{"compound": "m-HfO₂", "system": "Zr_Hf–W_Hf, charge +1, spin 1/2, about C1 symmetry, nucleus: Hf with 7 O at 2.03 to 2.24 Å, 3.3 Å from the atom with the most spin", "method": "HSE06", "remark": "hardly checked against measurements for such a metal; the isotropic part lacks core polarization", "¹⁷⁷Hf Fermi contact hyperfine interaction [MHz]": 9.65, "axial part (A∥ − A_iso)/2 of the ¹⁷⁷Hf hyperfine tensor [MHz]": 0.47}